Formula  Space group  Functional  Result
Hf6ON2  P-31m  r2SCAN  formation energy from the elements -1.52 eV atom⁻¹
BiCdSiS<sub>4</sub>  P4/nnc, #126  r2SCAN  shear modulus μ 13 GPa; modulus of elasticity in tension 32 GPa